Computed values

| Formula | Symmetry | Theory | rms atomic displacement of strontium per Cartesian direction at 298 K [Å] | rms atomic displacement of magnesium per Cartesian direction at 298 K [Å] | rms atomic displacement of vanadium per Cartesian direction at 298 K [Å] | rms atomic displacement of oxygen per Cartesian direction at 298 K [Å] |
|---|---|---|---|---|---|---|
| orthorhombic SrMg14VO16 | Pmmm, no. 47 | r2SCAN+U | 0.067 | 0.070 | 0.056 | 0.076 |